Task: estimate the GGA-PBEsol result for randomly placed Mg atoms on Ta sites in Ta (space group Im-3m, no. 229) (3.0 per 100 lattice sites).
Answer: typical spacing from one magnesium atom to the closest other magnesium atom 4.72 Å, typical nearest-neighbor distance from Mg to Ta 2.89 Å and typical spacing from one tantalum atom to the closest other tantalum atom 2.81 Å